First-principles data

According to RPBE//rev-vdW-DF2, the surface reaction Ta(CH3)(NH3)Cl2* → Ta(NH3)Cl2* + CH3* on the N termination of ε-phase TaN(10-11) (remark: this method puts whole depositions too far uphill) has a ΔE of reaction with adsorbates at infinite separation of -0.54 eV.
According to rev-vdW-DF2, the reaction Ru(CH3C(CH)C(CH2)CH3)* → Ru* + CH3C(CH)C(CH2)CH3* on Al/Ru-terminated RuAl(110) (remark: this method puts whole depositions too far uphill) has a ΔE of reaction with adsorbates at infinite separation of 0.28 eV.
At the RPBE//r2SCAN+rVV10 level, the etch step (*As)2(*AsF)GaF → the surface without it + GaF(g) (GaF leaving; once the site has reacted with 1 F2) on bare GaAs(110) (1.35 nm² cell) (remark: not checked against measurements; it's only for a move to another site) shows an energy of reaction to the adsorbed products, before desorption of 0.96 eV.
At the r2SCAN+rVV10//rev-vdW-DF2 level, Al(CH3)I2* → Al(CH3)I* + I* on θ-CuAl2(101) (Al/Cu-terminated) (remark: this method puts whole depositions too far uphill) shows a ΔE of reaction with adsorbates at infinite separation of -0.25 eV.
According to r2SCAN on r2SCAN+rVV10 geometries, the reaction Si-CH3 + H2S → Si-SH + CH4 of one molecule with one Si-CH3 bond in hydrogenated amorphous silicon carbide (SiC:H) with 42% H (modelled as Si40C44H60) (at one 1.89 Å bond picked for a low product, with the attacked Si bonded to 4 C, and the leaving C to 3 H and 1 Si at angles of 104°, 109° and 122° to the bond) (remark: the same calculation in r2SCAN+rVV10 missed its lab check on reaction energies; the glass is a bond-switching model) has a ΔE_rxn (vs. free molecule + empty glass, by-product removed to the gas phase, negative = favourable) of -0.92 eV.
According to HSE06-D3(BJ)//r2SCAN+rVV10, the reaction O-H* + O-Si(SiCl3)Cl2* → (O)2Si(SiCl3)Cl* + HCl (later ligand exchange; following O-H* + Si2Cl6 → O-Si(SiCl3)Cl2* + HCl; the grafted Si is bonded to one O and two OH of the surface; SiCl3 = trichlorosilyl) on hydroxylated (0001) surface of α-Al2O3 with a bridging OH density of 15.3 nm⁻² (1.37 nm² cell) (remark: not checked against measurements) has an E_rxn to the isolated products, best site sampled of 0.72 eV.
At the rev-vdW-DF2 level, Si2H6(ads) → 2 SiH3(ads) on Ru(10-15) with 8.9 preadsorbed O atoms per nm² (1.35 nm² cell) (remark: not checked against measurements; it may split as it lands; the layer rearranges into a higher form than its reference, and a lower one may exist; the search may have missed a lower arrangement of the layer) shows a ΔE of reaction with adsorbates at infinite separation of -2.69 eV.
At the RPBE//r2SCAN+rVV10 level, the ligand transfer F* + Al(CH3)3 → CH3* + AlF(CH3)2, which hands CH3 to a top Mg atom (originally bonded to 5 F; already with 1 CH3 in place of as many F) on MgF2 (110) surface (1.58 nm² cell) (remark: not checked against measurements; the product has a lower form) shows an energy of the separated products relative to the separated reactants of 2.15 eV.